{"formula": "Y8RuCu2", "sg": "C2/m, monoclinic", "xc": "DFT-r2SCAN", "EFG tensor eigenvalue V_zz for Ru [×10²¹ V/m²]": 4.96, "Ru quadrupolar asymmetry parameter η_Q": 0.84, "Ru NQCC (absolute value) [MHz]": 55.2, "highest-frequency Ru NQR line [MHz]": 15.0, "EFG tensor eigenvalue V_zz for Cu [×10²¹ V/m²]": -3.90, "Cu quadrupolar asymmetry parameter η_Q": 0.42}
{"formula": "CdBiSb", "sg": "C2, monoclinic", "xc": "r²SCAN+rVV10", "EFG tensor eigenvalue V_zz for Sb [×10²¹ V/m²]": -14.5, "Sb quadrupolar asymmetry parameter η_Q": 0.77, "Sb NQCC (absolute value) [MHz]": 190, "highest-frequency Sb NQR line [MHz]": 52.2}
{"formula": "Ag2ScInSe4", "sg": "I-4, tetragonal", "xc": "r²SCAN+rVV10", "EFG tensor eigenvalue V_zz for Sc [×10²¹ V/m²]": -0.65, "Sc quadrupolar asymmetry parameter η_Q": 0.00, "Sc NQCC (absolute value) [MHz]": 3.48, "highest-frequency Sc NQR line [MHz]": 0.746, "EFG tensor eigenvalue V_zz for In [×10²¹ V/m²]": -0.75, "In quadrupolar asymmetry parameter η_Q": 0.00}
{"formula": "LaMg3As3", "sg": "P63/mmc", "xc": "r²SCAN+rVV10", "EFG tensor eigenvalue V_zz for La [×10²¹ V/m²]": 1.92, "La quadrupolar asymmetry parameter η_Q": 0.00, "La NQCC (absolute value) [MHz]": 9.54, "highest-frequency La NQR line [MHz]": 2.05}
{"formula": "Gd2SnI2", "sg": "P-3m1, trigonal", "xc": "r²SCAN+rVV10", "EFG tensor eigenvalue V_zz for Gd [×10²¹ V/m²]": 0.56, "Gd quadrupolar asymmetry parameter η_Q": 0.00, "Gd NQCC (absolute value) [MHz]": 17.2, "highest-frequency Gd NQR line [MHz]": 8.62, "EFG tensor eigenvalue V_zz for Sn [×10²¹ V/m²]": -0.84, "Sn quadrupolar asymmetry parameter η_Q": 0.00}
{"formula": "Hf2PtP2", "sg": "P63/mmc", "xc": "DFT-r2SCAN", "EFG tensor eigenvalue V_zz for Hf [×10²¹ V/m²]": -1.54, "Hf quadrupolar asymmetry parameter η_Q": 0.00, "Hf NQCC (absolute value) [MHz]": 126, "highest-frequency Hf NQR line [MHz]": 26.9}
{"formula": "Pb3SbBr3", "sg": "P21/m", "xc": "r²SCAN+rVV10", "EFG tensor eigenvalue V_zz for Sb [×10²¹ V/m²]": -3.96, "Sb quadrupolar asymmetry parameter η_Q": 0.41, "Sb NQCC (absolute value) [MHz]": 51.9, "highest-frequency Sb NQR line [MHz]": 15.1}
{"formula": "SrGeF4", "sg": "P4/nmm, tetragonal", "xc": "r²SCAN+rVV10", "EFG tensor eigenvalue V_zz for Sr [×10²¹ V/m²]": 1.70, "Sr quadrupolar asymmetry parameter η_Q": 0.00, "Sr NQCC (absolute value) [MHz]": 12.6, "highest-frequency Sr NQR line [MHz]": 2.09, "EFG tensor eigenvalue V_zz for Ge [×10²¹ V/m²]": -18.9, "Ge quadrupolar asymmetry parameter η_Q": 0.00}